Calculated properties

| Crystal | Space group | Case | Method | Result | observed |
|---|---|---|---|---|---|
| Ga$_2$In$_2$P$_3$As | R3m, no. 160 | ε_[0001] = +2%, uniaxial | r2SCAN | mean ε$_{trans}$ -0.409 % | - |
| hcp elemental silver | P6$_3$/mmc, no. 194 | - | GFN1-xTB (tight binding) | lowest q = 0 optical phonon frequency ν$_{opt}$ (minus sign if imaginary) 65.82 cm-1 | - |
| As2SeTe2 | C2/m | - | PBE+D3(BJ) | atomic volume 25.5 Å³ per atom | - |
| MnPtPdNi5 | Pmmm | - | LDA | DOS within ~0.2 eV of E$_F$ 1.585 states/eV per atom; near-E$_F$ spin polarization -33.28 %; largest local magnetic moment (spin contribution) 3.108 μ_B | - |
| SiO2 | Ima2 | +0.75% biaxial strain in the (100) plane | r2SCAN | effective mass of electrons 0.61 mₑ | SiO2 (amorphous): electron mass = 0.5 m_e (film, tunnelling effective mass, thermally grown thin oxide, Fowler-Nordheim tunnelling) |
| Nb$_2$C (niobium subcarbide) | P$\bar{3}$m1, no. 164 | (0001) in-plane biaxial strain of +0.5% | MACE-MPA-0 (machine-learned potential) | atomic volume 14.1 Å³ per atom | - |
| CdI2-type hafnium(IV) selenide | - | ε_[11$\bar{2}$0] = -0.5%, uniaxial | LDA | atomic volume 23.2 Å³ per atom | - |
| AlCu$_2$Co | R$\bar{3}$m, no. 166 | - | PET-OMat-S (machine-learned potential) | K$_0$ 139 GPa | - |